Calculated properties

Formula & Symmetry & Method & Average volume per atom [Å³/atom] \\
\hline
MnPd5 & Cmmm & PET-OMat-S (machine-learned potential) & 15 \\